First-principles data

Se-substituted InP (F-43m, 1.56% Se occupancy on the P site, 3.1×10²⁰ cm⁻³), periodic doping, neutral charge state, lattice vectors held at pristine r2SCAN+rVV10 values, SOC off; LAK on r²SCAN geometries (remark: not checked against measurements); free-electron-to-donor ratio n/ND: 1
Ta-doped In2O3 (Ia-3, 6.25% of In sites substituted, 1.9×10²¹ cm⁻³), r2SCAN cell dimensions of the dopant-free crystal, periodic neutral dopants on 6-coordinate sites with O ligands, local point group 2, spin-orbit effects excluded; HSE06 on r²SCAN geometries (remark: not checked against measurements; another form is close in energy, and other methods may prefer it; one dopant per cell can't show mixed charge states); free-electron-to-donor ratio n/ND: 2
β-Ga2O3:F (C2/m) with [F] = 3.2×10²¹ cm⁻³ (5.56% of the O sites), neutral dopant in a periodic supercell, site coordinated by 3 Ga (1 tetrahedral), undoped r2SCAN lattice parameters, Cs site symmetry, without SOC; LAK on r²SCAN geometries (remark: not checked against measurements; another form is close in energy, and other methods may prefer it); free-electron-to-donor ratio n/ND: 1
Si3Ge (P-4m2) with Te on 2.08% of the Si sites (7.5×10²⁰ cm⁻³), ordered alloy, periodic array of neutral dopants, site beside 2 Si and 2 Ge, at the undoped r2SCAN lattice, site symmetry mm2, no spin-orbit coupling; TASK on r²SCAN geometries (remark: not checked against measurements; another form is close in energy, and other methods may prefer it); free-electron-to-donor ratio n/ND: 2
Te-doped Ge (Fd-3m, 6.8×10²⁰ cm⁻³, 1.56 at.% substitutional Te), periodic dopants in charge state q = 0, undoped lattice parameters from r2SCAN, w/o SOC, CB edge taken as Ec(L); HSE06 on r²SCAN geometries (remark: not checked against measurements); free-electron-to-donor ratio n/ND: 2
Sb-substituted SiGe (F-43m, 3.7% Sb occupancy on the Ge site, 8.7×10²⁰ cm⁻³), periodically doped ordered alloy, neutral impurities, r2SCAN cell parameters from before doping, excluding SOC; TASK on r²SCAN geometries (remark: not checked against measurements); free-electron-to-donor ratio n/ND: 1
antimony-doped Si3Ge (P-4m2) with [Sb_Si] = 1.5×10²¹ cm⁻³ (4.17% of that sublattice), ordered alloy, periodic array of neutral dopants, site beside 2 Si and 2 Ge, at the undoped r2SCAN lattice, site symmetry mm2, no spin-orbit coupling; HSE06 on r²SCAN geometries (remark: not checked against measurements; another form is close in energy, and other methods may prefer it); free-electron-to-donor ratio n/ND: 1
SiGe (F-43m) with a substitutional bismuth concentration of 1.5×10²¹ cm⁻³ (6.25% of the germanium sublattice), periodically doped ordered alloy, neutral impurities, r2SCAN cell parameters from before doping, excluding SOC; LAK on r²SCAN geometries (remark: not checked against measurements); free-electron-to-donor ratio n/ND: 1